First-principles data

| Formula | Space group | Functional | Formation enthalpy [eV per atom] |
|---|---|---|---|
| La₄CuAl₃O₁₂ | P2₁/c | DFT-r2SCAN | -3.27 |
| Mn2AlTe4 | Pnma | DFT-r2SCAN | -0.51 |
| NdTaO₄ (neodymium tantalate) | P2₁/c | DFT-r2SCAN | -3.38 |
| Mg₅Rh₂Pd | Immm | DFT (LDA) | -0.45 |
| CsRbSe₂ | P6̄2m | r2SCAN+rVV10 | -1.12 |
| La4Ir2O9 | P321 | DFT-HSE06 | -2.52 |
| Y₂Mo₂O₇ | I4₁/a | r2SCAN+U+rVV10 | -2.97 |
| NdZnAsO | P4/nmm | DFT-HSE06 | -1.92 |
| Zr₆AuSn₂ | P6̄2m | r2SCAN+rVV10 | -0.53 |
| CuAs₁₁S₁₂Br₁₂ | P1 | HSE06+D3 | -0.25 |
| PtAu2Se4 | P2/m | r2SCAN+D4 | -0.21 |
| RaLa₂SnOS | P4/nmm | r2SCAN+rVV10 | -2.17 |
| Bi₁₂ZnGa₁₁O₄₈ | Cmmm | DFT-HSE06 | -1.12 |
| HfTi₂Sn₂C₂ | R3̄m | DFT-r2SCAN | -0.70 |
| LiPt2Ga | P4/mmm | DFT-r2SCAN | -0.77 |
| YNiSi | Pnma | DFT-r2SCAN | -0.83 |